Computed values

Q: What does DFT (PBE) give for Ba2Ta2O7 (Imma)?
A: The lattice constant a is 7.696 Å, the lattice constant b is 10.78 Å and the lattice constant c is 8.025 Å.

Task: estimate the DFT (PBE) result for bismuth on the silicon site (site 2 of 4) in monoclinic Ti2PtNiSi4 (Pm, No. 6) (6.25% Bi doping).
Answer: lattice constant a 5.519 Å, lattice constant b 3.662 Å, lattice constant c 6.090 Å, mean distance from the doped site to its 9 nearest neighbours 2.845 Å and change in volume per atom 3.435 %

Task: estimate the DFT (PBEsol) result for zinc on the indium site in rhombohedral InCu3O2 (R-3m, No. 166) (1-in-4 replacement).
Answer: lattice constant a 5.720 Å, lattice constant c 9.401 Å, mean distance from the doped site to its 2 nearest neighbours 1.983 Å and change in volume per atom -4.232 %

Q: What does DFT (LDA) give for gallium on the tin site in trigonal SnSi2CGe2 (P3m1, No. 156) (1-in-4 replacement)?
A: The lattice constant a is 3.720 Å, the lattice constant c is 9.289 Å, the mean distance from the doped site to its 3 nearest neighbours is 2.160 Å and the change in volume per atom is -2.228 %.